Computed values

MgPb2SSe2 (Cmc21) by DFT (r2SCAN) => static relative permittivity 44.0